Computed values

r²SCAN+rVV10 predicts that a free-standing (010) film of 6 cation layers cut from monoclinic (P21/c) HfO2 (with 2 × (O added as a peroxide) on each face per 26 Å² cell) (remark: the same calculation in HSE06 missed its lab check; the k-mesh can miss a band edge) has an ionisation energy (from the bulk band edge, mean of both faces) of 8.16 eV.

one-shot HSE06 on r²SCAN+rVV10 orbitals and geometries gives a freestanding ZrO<sub>2</sub> membrane with (011) faces and 8 cation layers, derived from the monoclinic P21/c polymorph (2×1 cell, bare) (remark: this method missed its lab check; the k-mesh can miss a band edge) an ionisation energy (from the bulk band edge, mean of both faces) of 7.02 eV.

r²SCAN+rVV10 gives a freestanding HfO<sub>2</sub> membrane with (-111) faces and 6 cation layers, derived from the monoclinic P21/c polymorph (bare, doped with 1 Ta for Hf and 1 N for O per 44 Å² cell, dopants in the outermost cation layer) (remark: not checked against measurements; the k-mesh can miss a band edge) an ionisation energy (face near the dopants) of 6.57 eV, an ionisation energy (far face) of 6.85 eV, an electron affinity (face near the dopants) of 2.61 eV, an electron affinity (far face) of 2.89 eV and a computed band gap (counting any surface states) of 4.0 eV.

one-shot HSE06 on r²SCAN+rVV10 orbitals and geometries predicts that a wurtzite ZnO (0001) slab model (space group P63mc, 3 cation layers, no substrate) (bare, faces named by its polarization as cut) (remark: not checked against measurements; the film left that phase as it relaxed, and what it became depends on the search; the k-mesh can miss a band edge) has an ionisation energy (polarization's positive face) of 6.42 eV, an ionisation energy (polarization's negative face) of 6.43 eV, an electron affinity (polarization's positive face) of 3.25 eV, an electron affinity (polarization's negative face) of 3.26 eV and a computed band gap (counting any surface states) of 3.2 eV.

r²SCAN+rVV10 gives a free-standing (111) film of 2 cation layers cut from brookite (Pbca) TiO2 (indexed on a 9.2 × 5.4 × 5.1 Å cell, bare) (remark: not checked against measurements; the k-mesh can miss a band edge) an ionisation energy (face with the higher vacuum level) of 7.77 eV, an ionisation energy (face with the lower vacuum level) of 7.66 eV, an electron affinity (face with the higher vacuum level) of 4.64 eV, an electron affinity (face with the lower vacuum level) of 4.53 eV and a computed band gap (counting any surface states) of 3.1 eV.

HSE06 on r²SCAN+rVV10 geometries predicts that free-standing rs-GaN(100) (bulk space group Fm-3m, thickness of 6 cation layers) (bare) (remark: not checked against measurements; the k-mesh can miss a band edge) has an ionisation energy (mean of both faces) of 5.12 eV, an electron affinity (mean of both faces) of 3.77 eV and a computed band gap (counting any surface states) of 1.3 eV.

HSE06 on r²SCAN+rVV10 geometries gives a freestanding Hf<sub>0.5</sub>Zr<sub>0.5</sub>O<sub>2</sub> membrane with (001) faces and 6 cation layers, derived from the monoclinic P21/c polymorph (Hf and Zr in alternate planes, with 2 NH3 taken up on each face per 27 Å² cell) (remark: this method missed its lab check; sensitive to the arrangement of H; the k-mesh can miss a band edge) an ionisation energy (from the bulk band edge, face with the higher vacuum level) of 5.34 eV and an ionisation energy (from the bulk band edge, face with the lower vacuum level) of 5.17 eV.

one-shot HSE06 on r²SCAN+rVV10 orbitals and geometries predicts that a free-standing (100) film of 5 cation layers cut from rock salt (Fm-3m) AlN (bare) (remark: this method missed its lab check; the k-mesh can miss a band edge) has an ionisation energy (from the bulk band edge, mean of both faces) of 5.38 eV.

r²SCAN+rVV10 gives a free-standing (0001) film of 4 cation layers cut from hexagonal (P-3m1) La2O3 (indexed on a 3.9 × 3.9 × 6.1 Å cell, in-plane lattice relaxed, with areas as cut, bare) (remark: not checked against measurements; the k-mesh can miss a band edge) an ionisation energy (mean of both faces) of 6.04 eV, an electron affinity (mean of both faces) of 1.54 eV and a computed band gap (counting any surface states) of 4.5 eV.

one-shot HSE06 on r²SCAN+rVV10 orbitals and geometries gives a (001)-oriented freestanding β-Ga<sub>2</sub>O<sub>3</sub> (C2/m) film 6 cation layers thick (indexed on a 12.2 × 3.0 × 5.8 Å cell, 2×1 cell, with 4 HF taken up on each face per 37 Å² cell) (remark: this method missed its lab check; some molecules are loosely bound and turn easily; sensitive to the arrangement of H; the k-mesh can miss a band edge) an ionisation energy (from the bulk band edge, mean of both faces) of 10.32 eV.